Computed values

AuK₅Br₄ in C2/m, No. 12 by r2SCAN+rVV10 shifted to the HSE06 gap → refractive index at 589 nm at 53° to the c axis 1.79, 589 nm refractive index along an indicatrix axis inclined at 24° to a 1.79, real part of the refractive index for E ∥ b at 589 nm 1.81
AgSrBr₆ in P1̄, No. 2 by r2SCAN+rVV10 shifted to the HSE06 gap → long-wavelength refractive index 2.67, electronic part of the relative permittivity (ε_el) 7.13, n at 589 nm 2.17, birefringence in the long-wavelength limit 1.745, Δn(589 nm) 0.811, lowest photon energy with direct absorption coefficient α_dir ≥ 1 μm⁻¹ 1.14 eV
In₉Au₄Y₁₁ in Cmmm, No. 65 by r2SCAN meta-GGA → g(E_F) 0.51 per eV per atom
NiTi₂Sb₂ in P6₃/mmc, No. 194 by r2SCAN meta-GGA → ρλ along the worst axis 54.3 ×10⁻¹⁶ Ω m²